First-principles data

## bromine-passivated Si(100)-2×1 surface with a single Br on every dimer atom, surface Br atom (bonded to Mo of the adsorbate; 2.5 Å above the adsorbate-free surface's top heavy atom) beside reacted MoO2Cl2 (turned into BrCl2MoO2 (with Br from the slab, on Si)), at a coverage of 0.85/nm²
r²SCAN on r²SCAN+rVV10 geometries results
remark: other products may be lower; less sure, as electrons probably drifted into a level that the hole pulls down
Bader charge of Br (with the core hole, counting its charge): 0.16 e

## pristine (101) facet of anatase TiO2, Br atom (bonded to H, and to Ti of the surface) of intact adsorbed HBr, at a coverage of 0.86/nm²
r²SCAN on r²SCAN+rVV10 geometries results
remark: at best metastable, as a reacted form is lower
Bader charge of Br (ground state): -0.14 e
Bader charge of Br (with the core hole, counting its charge): 0.42 e
adsorbate's gain of Bader electrons with the core hole (which overstates the charge transfer): 0.11

## bare monoclinic HfO2(-111), Br atom (bonded to O of the surface) of reacted Br2 (split into Br (on Hf) and Br (on O)), coverage 0.76 per nm²
r²SCAN on r²SCAN+rVV10 geometries results
remark: other products may be lower; less sure, as electrons probably drifted into a level that the hole pulls down
Bader charge of Br (with the core hole, counting its charge): 0.70 e
adsorbate's gain of Bader electrons with the core hole (which overstates the charge transfer): 0.57

## hydroxylated monoclinic ZrO2(-111) surface (4.5 bridging OH/nm²), Br atom (bonded to Hf, and to Zr of the surface; accepting an H bond from O; one of 2 alike) of intact adsorbed HfBr4, at a coverage of 0.75/nm²
r²SCAN on r²SCAN+rVV10 geometries results
remark: a bond of the surface opens
Bader charge of Br (ground state): -0.63 e
Bader charge of Br (with the core hole, counting its charge): 0.06 e
adsorbate's gain of Bader electrons with the core hole (which overstates the charge transfer): 0.18
range of the initial-state Br 3d5/2 shifts over the like atoms (highest less lowest): 0.09 eV

## adsorbate-free W (110) facet, Br atom (bonded to H, and to 2 W of the surface) of intact adsorbed HBr, at a coverage of 0.88/nm²
r²SCAN on r²SCAN+rVV10 geometries results
remark: at best metastable, as a reacted form is lower
Bader charge of Br (ground state): -0.19 e
Bader charge of Br (with the core hole, counting its charge): 0.10 e
adsorbate's gain of Bader electrons with the core hole (which overstates the charge transfer): 0.76